MgBe2N2 (P-3m1) / PBEsol / formation energy from the elements: -1.14 eV per atom
Nd2Ni2Al (Immm, No. 71) / PBEsol / formation energy from the elements: -0.42 eV per atom
ordered CdS0.2Te0.8 (C2/m, No. 12) / PET-MAD-S 1.6 (machine-learned potential) / formation energy from the elements: -0.47 eV per atom
Cr12CoRu3 (Fm-3, No. 202) / r2SCAN / formation energy from the elements: 0.31 eV per atom
LaC8 (P6/mmm, No. 191) / HSE06 (remark: doubtful: it includes the strain energy of another functional's geometry) / formation energy from the elements: -0.10 eV per atom
Y6GaAs2 (P-62m, No. 189) / r2SCAN+SOC (remark: doubtful: it includes the strain energy of another functional's geometry) / formation energy from the elements: -0.88 eV per atom
Ba2Ru7O18 (P-1, No. 2) / HSE06 (remark: doubtful: it includes the strain energy of another functional's geometry) / formation energy from the elements: -1.19 eV per atom
strontium orthostannate (Fddd, No. 70) / PBEsol+D3(BJ) (remark: doubtful: it includes the strain energy of another functional's geometry) / formation energy from the elements: -2.45 eV per atom